r2SCAN run on amorphous oxide with a metal composition of In:Ga:Zn = 1:3:6, Zn atom (bonded to 4 O; 4.00 Å from the defect) at an O vacancy (charge +2; the missing O was bonded to 1 Ga and 2 Zn; nearest metals Zn at 1.8 Å, Ga at 2.4 Å, Zn at 2.5 Å, Zn at 2.7 Å and Ga at 2.8 Å) (remark: not checked against measurements; a learned potential made the glass; includes a lasting rearrangement of the glass; without the cell's charged background, about 0.2 eV higher per unit of positive charge; with the core hole its sign may differ) finished: ΔE_B(Zn 1s, initial state) with respect to the pristine-film Zn average = 0.36 eV, initial-state Zn 1s core-level shift (CLS) from the same atom's binding energy in the pristine structure = -0.01 eV
r2SCAN run on Si-doped InN (P63mc, 2.78% of In sites substituted, 8.9×10²⁰ cm⁻³), periodic array of neutral dopants, at the undoped r2SCAN lattice, no spin-orbit coupling (remark: not checked against measurements) finished: n/N_D = 1
HSE06 ΔSCF on r²SCAN+rVV10 geometries run on hydroxylated β-Ga₂O₃(010) (5.8 terminal OH/nm², 5.8 bridging OH/nm²), C atom (in C8H24N4Ta; bonded to 3 H and N; one of 8 alike) of the adsorbed product of the step O-H* + Ta(NMe2)5 → O-Ta(NMe2)4* + HNMe2, coverage 0.73 per nm² (remark: not checked against measurements; the product may have lower forms) finished: carbon 1s core-level binding-energy shift relative to C bonded to 3 H and N in gaseous Ta[N(CH3)2]5 = -0.46 eV
r²SCAN on r²SCAN+rVV10 geometries run on α-cristobalite SiO₂(101) surface with 4.9 single silanol groups per nm², C atom (in a molecule with no bond to the surface; bonded to 3 H and C; one of 6 alike) of intact adsorbed Mo(NtBu)2(NMe2)2, coverage 0.61 per nm² finished: ground-state q_Bader(C) = -0.01 e, q_Bader(C) with the core hole (hole charge included) = -1.10 e, gain in QTAIM electron population of the adsorbate due to the core hole (exaggerates the charge transfer) = 0.05, range (max − min) of C 1s shifts over like atoms in the initial-state approximation = 0.56 eV